First-principles data

TiF2Br2 (Cmmm), +0.8% biaxial strain in the (010) plane / PBE+D3(BJ) / distance from titanium to the furthest atom in its first coordination sphere 1.971 Å / strain perpendicular to the (010) plane -0.173 %
Hf4Ti3N7 (C2/m), -1% strain applied along the [010] axis / r2SCAN / distance from titanium to the furthest atom in its first coordination sphere 2.291 Å / mean ε_trans 0.251 %
Ti2TaNbSi2Ge2 (Pmm2), +2% biaxial strain in the (010) plane / PBE / distance from titanium to the furthest atom in its first coordination sphere 3.073 Å / strain perpendicular to the (010) plane -1.561 %
Ti3VSi8 (Amm2), -2.4% biaxial strain in the (001) plane / r2SCAN / distance from titanium to the furthest atom in its first coordination sphere 2.816 Å / strain perpendicular to the (001) plane 1.698 %